Crystal, Space group, Method, G-modulus [GPa], Young's modulus [GPa]
BiSmTe₃, "R3m, rhombohedral", r2SCAN+rVV10, 19, 47
ZnCa₅O₆, "C2/m, monoclinic", DFT-r2SCAN, 70, 176
CuAs2O6, C2/m, r2SCAN+U+rVV10, 51, 139
Fe₂Ca₂O₇, "Fd-3m, cubic", DFT-r2SCAN, 99, 247
MoIr₇N₁₆, "P1, triclinic", DFT-r2SCAN, 174, 449
Cu₃Mo₂O₁₀H₂, "P-1, triclinic", r2SCAN+U, 27, 66
Ti₉La₄Si₄O₃₀, "C2/m, monoclinic", DFT-r2SCAN, 69, 180
Zn₇Cd₈NbSi₁₆P₃₂, "I-4, tetragonal", DFT-r2SCAN, 46, 118
Sr2SnO4, Pbam, DFT-r2SCAN, 57, 148
Zn₂FeGaTi₂P₆O₂₄, "R3, rhombohedral", r2SCAN+U, 59, 156
RbTa(PO4)2, C2/m, r2SCAN+rVV10, 26, 63
Al₅Cu₂Y, "Immm, orthorhombic", DFT-r2SCAN, 67, 164
Ba6AgIn3, P21/m, r2SCAN+rVV10, 10, 25
WCd₃₁Se₃₂, "Pm-3m, cubic", DFT-r2SCAN, 33, 84
Ta₃Gd₁₂SbO₂₈, "C2/m, monoclinic", DFT-r2SCAN, 83, 208
strontium thorate, "Pnma, orthorhombic", DFT-r2SCAN, 55, 143